Q: What does DFT-r2SCAN give for an O atom (bonded to 1 Ga and 2 Zn; 3.08 Å from the defect) at an O vacancy holding one H (charge +1; as H on metal; the missing O was bonded to 2 In and 2 Ga; nearest metals Ga at 1.9 Å, In at 2.2 Å, Ga at 2.6 Å, In at 2.8 Å and In at 3.5 Å) in amorphous InGaZnO4 (cooled at 270 K/ps) (remark: such values missed their lab check; a learned potential made the glass; the sign means little, as η is near 1)?
A: The C_Q (e²qQ/h) of ¹⁷O is -3.79 MHz and the quadrupole asymmetry parameter η is 0.94.